DFT results

Formula; Space group; System; Theory; Remark; Result
Ag4SrBa3As2Sb2; No. 8; -; r2SCAN meta-GGA; -; "near-Fermi-level density of states (DOS, window half-width ≈ 0.4 eV) 0.058 states/eV per atom; Ba2Ag2AsSb–Sr2Ag2AsSb mixing energy (P-6m2 endmembers as reference) 3.861 meV per atom"
Pb11SnAg2Ni6; No. 6; -; SOGGA; -; near-Fermi-level density of states (DOS, window half-width ≈ 0.4 eV) 0.515 states/eV per atom
Zr4AsN2S; No. 187; neutral vacant zirconium site (Va_Zr) (site 1 of 2), 32-atom supercell; HISS; -; near-Fermi-level density of states (DOS, window half-width ≈ 0.4 eV) 0.227 states/eV per atom
VW2; I4/mmm; -; r2SCAN+rVV10; -; near-Fermi-level density of states (DOS, window half-width ≈ 0.4 eV) 0.501 states/eV per atom
Ti10Ge3Si3; No. 38; neutral vacant silicon site (Va_Si) (site 2 of 2), 32-atom supercell; DFT (PBEsol); -; near-Fermi-level density of states (DOS, window half-width ≈ 0.4 eV) 0.843 states/eV per atom
AlIn3Pd4; No. 146; neutral vacant aluminum site (Va_Al), 32-atom supercell; vdW-DF-cx; -; near-Fermi-level density of states (DOS, window half-width ≈ 0.4 eV) 0.380 states/eV per atom
Au2NiSc3; No. 123; platinum-on-nickel substitution (Pt_Ni), 1 out of 4; r2SCAN+rVV10; -; near-Fermi-level density of states (DOS, window half-width ≈ 0.4 eV) 0.685 states/eV per atom
Ni3Cu3Sc5Mg; No. 44; -; DFT (PBEsol); -; "near-Fermi-level density of states (DOS, window half-width ≈ 0.4 eV) 0.658 states/eV per atom; MgSc5Cu6–MgSc5Ni6 mixing energy (Immm endmembers as reference) -0.495 meV per atom"
ZnHf2C; No. 166; neutral vacant carbon site (Va_C), 28-atom supercell; r2SCAN-L; -; near-Fermi-level density of states (DOS, window half-width ≈ 0.4 eV) 0.466 states/eV per atom
BaZnAl3; I4mm; neutral Al interstitial, 45-atom cell; r2SCAN meta-GGA; -; near-Fermi-level density of states (DOS, window half-width ≈ 0.4 eV) 0.295 states/eV per atom
Zr2Ta2MoC5; Imm2; Se substituting for C (site 2 of 5), 1 in 15; DFT (PBEsol); doubtful: it relaxed to a cell whose proportions differ from the given one's by over 8%; near-Fermi-level density of states (DOS, window half-width ≈ 0.4 eV) 0.353 states/eV per atom
Ni2MgP2; No. 139; copper-on-nickel substitution (Cu_Ni), 1 out of 10; SCAN+rVV10; -; near-Fermi-level density of states (DOS, window half-width ≈ 0.4 eV) 0.377 states/eV per atom
BiSnLa6; No. 123; -; r2SCAN meta-GGA; -; near-Fermi-level density of states (DOS, window half-width ≈ 0.4 eV) 1.186 states/eV per atom
VTi5C3N3; No. 6; neutral vacant titanium site (Va_Ti) (next to 1 C and 5 N), 24-atom supercell; r2SCAN meta-GGA; -; near-Fermi-level density of states (DOS, window half-width ≈ 0.4 eV) 0.276 states/eV per atom
MoTaS4; No. 160; neutral vacant sulfur site (Va_S) (site 2 of 4), 24-atom supercell; HSE06+D3(BJ); -; near-Fermi-level density of states (DOS, window half-width ≈ 0.4 eV) 0.148 states/eV per atom
Zr6RhSb2; P31m; -; HSE06 hybrid DFT; -; near-Fermi-level density of states (DOS, window half-width ≈ 0.4 eV) 0.559 states/eV per atom
Y2BaS3; No. 164; bromine-on-sulfur substitution (Br_S) (next to 3 Ba and 3 Y), 16.7% Br doping; r2SCAN+D3(BJ); -; near-Fermi-level density of states (DOS, window half-width ≈ 0.4 eV) 0.426 states/eV per atom
Al4Ga3Ba2Ge; No. 115; neutral vacant gallium site (Va_Ga) (4-fold site), 40-atom supercell; HSE03; -; near-Fermi-level density of states (DOS, window half-width ≈ 0.4 eV) 0.256 states/eV per atom
Zr4RhCu3; R-3m; Pt substituting for Rh, 1 in 4; r2SCAN meta-GGA; -; near-Fermi-level density of states (DOS, window half-width ≈ 0.4 eV) 0.839 states/eV per atom
Cu3Ag2; No. 84; neutral vacant silver site (Va_Ag), 30-atom supercell; HSE12; -; near-Fermi-level density of states (DOS, window half-width ≈ 0.4 eV) 0.224 states/eV per atom
CuIrSc2; No. 225; neutral vacant copper site (Va_Cu), 32-atom supercell; r2SCAN meta-GGA; -; near-Fermi-level density of states (DOS, window half-width ≈ 0.4 eV) 0.567 states/eV per atom
Pt7Ti; No. 12; zirconium-on-titanium substitution (Zr_Ti), 1 out of 4; r2SCAN meta-GGA; -; near-Fermi-level density of states (DOS, window half-width ≈ 0.4 eV) 0.787 states/eV per atom
RhMo3Nb4; No. 47; scandium-on-niobium substitution (Sc_Nb) (next to 4 Mo and 4 Rh), 1 out of 16; HSE06 hybrid DFT; -; near-Fermi-level density of states (DOS, window half-width ≈ 0.4 eV) 0.499 states/eV per atom
Ni5Pt4Fe4; No. 2; cobalt-on-nickel substitution (Co_Ni) (next to 4 Fe and 8 Ni), 1 out of 10; vdW-DF2; -; "near-Fermi-level density of states (DOS, window half-width ≈ 0.4 eV) 0.989 states/eV per atom; spin polarization around the Fermi energy -41.66 %; total spin moment per cell 31.87 μB; largest single-site spin moment (m_max) 2.758 μB"